At the r²SCAN shifted to the HSE06 gap level, KNbV₂O₈ (space group No. 62) shows a photon energy at which the direct absorption coefficient reaches 1 μm⁻¹ of 4.04 eV, a computed excess of the optical onset over the energy gap of 0.10 eV, a photon energy at which the direct absorption coefficient reaches 10 μm⁻¹ of 4.21 eV, an optical absorption coefficient for vertical transitions at a wavelength of 589 nm of 0.00 per μm and a maximum theoretical PV efficiency for a 0.5-micrometer-thick absorber (direct absorption only) of 0.0 %.